First-principles data

crystal, symmetry, theory, remark, result
CsTlTiF6, No. 156, PET-MAD-S 1.6 (machine-learned potential), -, shear modulus (Hill average) 12.52 GPa; Young's modulus (Hill average) 32.60 GPa; highest zone-centre vibration of the computed cell 574.1 cm⁻¹; Poisson's ratio (Hill average) 0.301; longitudinal speed of sound in a polycrystal 2.868 km/s; transverse speed of sound in a polycrystal 1.529 km/s
Be3ZnO4, No. 38, SevenNet-0 (machine-learned potential), -, shear modulus (Hill average) 78.96 GPa; Young's modulus (Hill average) 204.6 GPa
WMo6, No. 12, PET-OMAD-S (machine-learned potential), -, shear modulus (Hill average) 96.44 GPa; Young's modulus (Hill average) 258.0 GPa; Poisson's ratio (Hill average) 0.338; longitudinal speed of sound in a polycrystal 5.795 km/s; transverse speed of sound in a polycrystal 2.870 km/s; elastic Debye temperature 385.6 K
VSiC2, R3m, PET-OMat-S (machine-learned potential), -, shear modulus (Hill average) 84.18 GPa; Young's modulus (Hill average) 220.9 GPa; elastic constant C11 351.7 GPa; elastic constant C12 120.4 GPa; elastic constant C13 110.5 GPa; elastic constant C33 380.1 GPa
PbCdTe2, No. 166, PET-OMat-S (machine-learned potential), -, shear modulus (Hill average) 14.95 GPa; Young's modulus (Hill average) 39.95 GPa; elastic constant C11 58.94 GPa; elastic constant C12 30.88 GPa; elastic constant C13 31.54 GPa; elastic constant C33 60.12 GPa
Sc4Al3Ru, No. 229, DFT-r2SCAN, -, shear modulus (Hill average) 62.65 GPa; Young's modulus (Hill average) 155.4 GPa; energy of mixing from ScRu and ScAl in the Pm-3m structure -40.12 meV/atom; Poisson's ratio (Hill average) 0.240; longitudinal speed of sound in a polycrystal 6.706 km/s; transverse speed of sound in a polycrystal 3.921 km/s
SnGe4SiN8, No. 6, DFT-PBEsol, -, shear modulus (Hill average) 61.21 GPa; Young's modulus (Hill average) 164.9 GPa; Poisson's ratio (Hill average) 0.347; Vickers hardness (empirical estimate) 9.242 GPa
Ta3C2P, No. 155, PET-OMAD-S (machine-learned potential), -, shear modulus (Hill average) 105.9 GPa; Young's modulus (Hill average) 277.2 GPa; highest zone-centre vibration of the computed cell 480.3 cm⁻¹; energy of mixing from TaP and TaC in the P-6m2 structure 183.7 meV/atom
In2Al2As2PSb, No. 38, DFT-PBEsol, -, shear modulus (Hill average) 30.39 GPa; Young's modulus (Hill average) 78.13 GPa; highest zone-centre vibration of the computed cell 355.7 cm⁻¹; energy of mixing from In2Al2P3Sb and In2Al2As3Sb in the Amm2 structure 6.156 meV/atom; Poisson's ratio (Hill average) 0.286; Vickers hardness (empirical estimate) 4.588 GPa
WNb3O8, No. 47, MACE-MPA-0 (machine-learned potential), -, shear modulus (Hill average) 65.30 GPa; Young's modulus (Hill average) 176.8 GPa; highest zone-centre vibration of the computed cell 505.8 cm⁻¹
PtAgCu2, No. 25, EAM (force field), -, shear modulus (Hill average) 35.06 GPa; Young's modulus (Hill average) 96.48 GPa; Poisson's ratio (Hill average) 0.376; longitudinal speed of sound in a polycrystal 3.677 km/s; transverse speed of sound in a polycrystal 1.640 km/s; elastic Debye temperature 230.3 K
Mg6SiSn2, No. 71, DFT-PBEsol, doubtful, shear modulus (Hill average) 31.70 GPa; Young's modulus (Hill average) 77.78 GPa; Poisson's ratio (Hill average) 0.227; longitudinal speed of sound in a polycrystal 5.326 km/s; transverse speed of sound in a polycrystal 3.165 km/s; elastic Debye temperature 361.8 K
TiVC2, No. 123, PET-OMAD-S (machine-learned potential), -, shear modulus (Hill average) 171.1 GPa; Young's modulus (Hill average) 419.1 GPa; elastic constant C11 478.8 GPa; elastic constant C12 176.4 GPa; elastic constant C13 102.3 GPa; elastic constant C33 561.9 GPa
Hf2ZrTi3H6, Pm, SevenNet-l3i5 (machine-learned potential), -, shear modulus (Hill average) 20.57 GPa; Young's modulus (Hill average) 58.59 GPa; highest zone-centre vibration of the computed cell 1825 cm⁻¹; energy of mixing from ZrTiH2 and HfTiH2 in the Pm structure 1.676 meV/atom
RuRh, No. 123, PET-OMAD-S (machine-learned potential), -, shear modulus (Hill average) 200.3 GPa; Young's modulus (Hill average) 491.2 GPa; energy of mixing from Ru and Rh in the Fm-3m structure 16.94 meV/atom; Poisson's ratio (Hill average) 0.226; longitudinal speed of sound in a polycrystal 6.693 km/s; transverse speed of sound in a polycrystal 3.982 km/s
Mg2Cd2HgTe5, No. 160, DFT-PBEsol, -, shear modulus (Hill average) 12.96 GPa; Young's modulus (Hill average) 35.04 GPa; elastic constant C11 61.31 GPa; elastic constant C12 31.24 GPa
RuNiCu, No. 107, MACE-MPA-0 (machine-learned potential), -, shear modulus (Hill average) 81.81 GPa; Young's modulus (Hill average) 215.1 GPa; elastic constant C11 291.6 GPa; elastic constant C12 131.7 GPa; elastic constant C13 159.0 GPa; elastic constant C33 254.9 GPa
Na3In, No. 225, PET-OMat-S (machine-learned potential), -, shear modulus (Hill average) 4.47 GPa; Young's modulus (Hill average) 12.07 GPa; energy of mixing from Na and In in the Im-3m structure -69.96 meV/atom; Poisson's ratio (Hill average) 0.348
La5Y3O8H8, No. 115, MACE-MPA-0 (machine-learned potential), -, shear modulus (Hill average) 56.27 GPa; Young's modulus (Hill average) 143.2 GPa; highest zone-centre vibration of the computed cell 1067 cm⁻¹; energy of mixing from LaOH and YOH in the P4/nmm structure 24.94 meV/atom; Poisson's ratio (Hill average) 0.273; longitudinal speed of sound in a polycrystal 5.846 km/s
tavorite FeSO4F, No. 15, SevenNet-0 (machine-learned potential), not the ground state, shear modulus (Hill average) 28.20 GPa; Young's modulus (Hill average) 69.15 GPa; Poisson's ratio (Hill average) 0.226; longitudinal speed of sound in a polycrystal 4.948 km/s; transverse speed of sound in a polycrystal 2.943 km/s; elastic Debye temperature 418.6 K
TaVH, No. 8, PET-OMat-S (machine-learned potential), -, shear modulus (Hill average) 42.23 GPa; Young's modulus (Hill average) 117.3 GPa
Na6B2Se5S, No. 1, PET-OMat-S (machine-learned potential), -, shear modulus (Hill average) 10.15 GPa; Young's modulus (Hill average) 24.87 GPa; highest zone-centre vibration of the computed cell 779.1 cm⁻¹; energy of mixing from Na3BS3 and Na3BSe3 in the C2/c structure 0.248 meV/atom; Poisson's ratio (Hill average) 0.225; longitudinal speed of sound in a polycrystal 3.145 km/s
Ag6Al5InO12, No. 162, MACE-MPA-0 (machine-learned potential), -, shear modulus (Hill average) 64.79 GPa; Young's modulus (Hill average) 170.1 GPa; highest zone-centre vibration of the computed cell 662.8 cm⁻¹; energy of mixing from AgInO2 and AgAlO2 in the P63/mmc structure 20.71 meV/atom; Poisson's ratio (Hill average) 0.313; longitudinal speed of sound in a polycrystal 6.178 km/s
GaAl4As3Sb2, R3m, PET-OMat-S (machine-learned potential), -, shear modulus (Hill average) 32.20 GPa; Young's modulus (Hill average) 81.08 GPa; elastic constant C11 102.4 GPa; elastic constant C12 33.58 GPa; elastic constant C13 29.37 GPa; elastic constant C33 115.4 GPa